According to optB88-vdW//rev-vdW-DF2, the reaction RuF5(g) + 5/2 chd(g) → Ru(s) + 5/2 C6H6(g) + 5 HF(g) (chd: 1,3-cyclohexadiene) (remark: this method missed its lab check, putting depositions too far uphill) has an electronic energy change of the reaction, ΔE of -4.58 eV, a thermodynamic driving force as ΔG of reaction at 200 °C, each gas at 1 bar of -7.08 eV, a thermodynamic driving force as ΔG of reaction at 300 °C, each gas at 1 bar of -7.57 eV and a thermodynamic driving force as ΔG of reaction at 400 °C, each gas at 1 bar of -8.06 eV.

According to r2SCAN+rVV10//rev-vdW-DF2, the reaction Mo(CH2CHCH2)4(g) + (CH3)3CNH2(g) → Mo(s) + 14/3 CH3CHCH2(g) + CH3CN(g) (remark: this method missed its lab check, putting depositions too far uphill) has an electronic energy change of the reaction, ΔE of 0.84 eV, a thermodynamic driving force as ΔG of reaction at 200 °C, each gas at 1 bar of -2.98 eV, a thermodynamic driving force as ΔG of reaction at 300 °C, each gas at 1 bar of -3.71 eV and a thermodynamic driving force as ΔG of reaction at 400 °C, each gas at 1 bar of -4.43 eV.

At the rev-vdW-DF2 level, the reaction Rh(C2H4)2(acac)(g) + 3 NH3(g) → Rh(s) + 2 C2H4(g) + 3 HCN(g) + 2 CO(g) + 13/2 H2(g) (acac: acetylacetonate) (remark: this method missed its lab check, putting depositions too far uphill) shows an electronic energy change of the reaction, ΔE of 9.76 eV, a thermodynamic driving force as ΔG of reaction at 200 °C, each gas at 1 bar of 1.70 eV, a thermodynamic driving force as ΔG of reaction at 300 °C, each gas at 1 bar of 0.37 eV and a thermodynamic driving force as ΔG of reaction at 400 °C, each gas at 1 bar of -0.96 eV.

At the RPBE//rev-vdW-DF2 level, the reaction IrH(PF3)4(g) + 23/2 H2(g) → Ir(s) + 4 PH3(g) + 12 HF(g) (remark: this method missed its lab check, putting depositions too far uphill) shows an electronic energy change of the reaction, ΔE of 5.78 eV, a thermodynamic driving force as ΔG of reaction at 200 °C, each gas at 1 bar of 2.91 eV, a thermodynamic driving force as ΔG of reaction at 300 °C, each gas at 1 bar of 2.15 eV and a thermodynamic driving force as ΔG of reaction at 400 °C, each gas at 1 bar of 1.43 eV.